First-principles data

r2SCAN+D4 run on In5GaSb6 (C2) finished: volume = 33.7 Å³/atom